When hexagonal manganese monoantimonide(10-10) surface (7.1-Å-thick slab) is calculated with PBEsol, the density of states within about 0.2 eV of the Fermi level is 0.602 states/eV per atom, the spin polarisation near the Fermi level is 7.46 % and the largest spin moment on one atom is 3.375 μB.
When a (0001)-oriented surface of Ag3Cd intermetallic (space group P6_3/mmc, hexagonal) (7.1-Å-thick slab) is calculated with PET-OMat-S (machine-learned potential), the surface energy is 0.67 J/m2.
When a sheet of InS (space group P63/mmc) (1 layer) is calculated with HSE06@PBE, the electron affinity is 4.25 eV.
We ran PBE on La3Y intermetallic (space group P6_3/mmc, hexagonal) and found that its density of states within about 0.4 eV of the Fermi level is 1.773 states/eV per atom.
We ran r²SCAN+rVV10 on an atomically thin sheet of WReS3Te (space group P2_1/m, monoclinic) (1 monolayer) and found that its mean distance to the nearest neighbour is 2.435 Å, its height between the outermost atoms is 3.514 Å, its lattice constant a is 3.188 Å and its lattice constant b is 5.691 Å.
When ordered Sc0.6In0.4N (space group C2/m, monoclinic) is calculated with PBEsol, the calculated band gap is 1.17 eV.
When a neutral Te vacancy (next to 1 Mo and 2 Re) in MoReS2Te2 (space group Imm2, orthorhombic) (24-atom supercell, referenced to the pure elements) is calculated with PET-OMat-S (machine-learned potential), the formation energy is 2.64 eV.
When InSbY3Al3N8 (space group Pm) is calculated with PET-OMat-S+D3(BJ) (machine-learned potential) (remark: doubtful: the cell and its end members may not have kept one structure), the energy of mixing from In2Y3Al3N8 and Sb2Y3Al3N8 in the Pm structure is -1.449 meV/atom.
When TiNbCN (space group I-4m2, tetragonal) is calculated with PBEsol, the calculated band gap is 0.00 eV.
When a Cu substitutional on Ni (next to 1 Bi, 3 Ni and 6 Sn) in Ni3Sn3Bi intermetallic (space group Cm, monoclinic) (with 16.7% copper) is calculated with r2SCAN, the lattice constant a is 12.40 Å, the lattice constant b is 4.112 Å, the lattice constant c is 5.327 Å, the mean distance from the doped site to its 10 nearest neighbours is 2.734 Å and the change in volume per atom is 1.599 %.
We ran PBEsol on In4ScAlAs6 (indium scandium aluminum arsenide) (space group P3m1, trigonal) and found that its density is 4.990 g/cm³, its mean distance to the nearest neighbour is 2.585 Å, its lattice constant a is 4.244 Å, its lattice constant c is 20.92 Å and its mean distance from As to its nearest neighbour is 2.579 Å.
We ran r2SCAN on V12SnGeSi2 (space group Fm-3, cubic) (remark: doubtful: it includes the strain energy of another functional's geometry) and found that its energy of mixing from V6GeSi and V6SnSi in the Pm-3 structure is -4.533 meV/atom.